Simulation summary

Ni₃Hf₄P₈ (P-4m2, #115), Zr replacing Hf (Zr_Hf) (10-fold site), 25% Zr substitution by r²SCAN+SOC → density of states N(E) averaged over approximately EF ± 0.4 eV 0.391 states/eV per atom
inverse Heusler CoMn₂Ge, Pb replacing Co (Pb_Co), site fraction 1/8 by r²SCAN (remark: doubtful: the cell isn't fully relaxed) → density of states N(E) averaged over approximately EF ± 0.4 eV 0.567 states/eV per atom, near-EF spin polarization -20.86 %, total spin moment per cell 59.39 μ_B, maximum local spin moment 3.881 μ_B